Simulation summary

monoclinic HfO2 (P2_1/c), Li_i-Ba_Hf complex by hybrid DFT (HSE06) => metastable transition level above valence band (0/-1) 1.34 eV, metastable transition level below conduction band (0/-1) 4.35 eV
monoclinic O2Zr, H_i-Si_Zr complex by hybrid DFT (HSE06) => metastable transition level above valence band (+1/0) 4.69 eV, metastable transition level below conduction band (+1/0) 0.51 eV, metastable transition level above valence band (0/-1) 2.32 eV, metastable transition level below conduction band (0/-1) 2.88 eV
theta-Al2O3, point defect v_O by hybrid DFT (HSE06) => metastable transition level above valence band (+2/+1) 3.62 eV, metastable transition level below conduction band (+2/+1) 2.94 eV, metastable transition level above valence band (+1/0) 2.98 eV, metastable transition level below conduction band (+1/0) 3.58 eV
beta-N4Si3, O_i-B_Si complex by DFT (r2SCAN) (remark: B_Si–O_i can rearrange into a lower defect) => metastable transition level above valence band (-1/-2) 3.02 eV